First-principles data

CsLaO2 in P63/mmc was studied in GGA-PBEsol (remark: without LO-TO splitting), where its top optical phonon equals 422 cm⁻¹. Within r²SCAN, Ga<sub>6</sub>Ge<sub>2</sub>SiS<sub>3</sub> in I-42d is found to have a density of 4.35 g/cm³, an energy above competing phases of 25 meV/atom and a cohesive energy of 3.56 eV/atom. Within r2SCAN+rVV10, CaTe2O5 in Pbcn is found to have a net moment of 0.00 μB per atom. calcium aluminum phosphide (CaAl<sub>2</sub>P<sub>2</sub>) in P6<sub>3</sub>/mmc was studied in a learned potential, harmonic, on a structure that the potential relaxed and DFT didn't, where its lowest optical phonon at Γ (negative if imaginary) by a learned potential equals 69 cm⁻¹, its highest phonon at Γ without the LO shift by a learned potential equals 464 cm⁻¹, its lowest phonon among the waves that double the cell (negative if imaginary) by a learned potential equals 42 cm⁻¹, its most imaginary phonon (negative, or 0 if there is none) by a learned potential equals 0 cm⁻¹, its top of the phonon spectrum by a learned potential equals 464 cm⁻¹ and its mean phonon frequency by a learned potential equals 260 cm⁻¹.